Simulation summary

4H-SiC, Si-on-C antisite next to O in an interstitial position, 4H polytype, charge -1, spin 1/2, on the hexagonal site of C, about Cs symmetry, nucleus: Si with 1 O at 1.82 Å and 4 Si at 2.15 to 2.24 Å, part of the defect and with the most spin by hybrid DFT (HSE06) (remark: this charge is never the stable one; the isotropic part lacks core polarization) => weakest principal silicon-29 hyperfine coupling -48.7 MHz, ²⁹Si A-tensor principal component of second-largest magnitude -55.5 MHz, largest-magnitude principal component of A(²⁹Si) -107 MHz
diamond cubic Si, substitutional Au atom next to Li in an interstitial position, charge 0, spin 1, about C3v symmetry, nucleus: Si with 4 Si at 2.36 Å, 5.95 Å from the atom with the most spin, mean of 6 alike by hybrid DFT (HSE06) (remark: the ground state is unsure; the isotropic part lacks core polarization) => weakest principal silicon-29 hyperfine coupling -8.60 MHz, ²⁹Si A-tensor principal component of second-largest magnitude -8.87 MHz, largest-magnitude principal component of A(²⁹Si) -15.4 MHz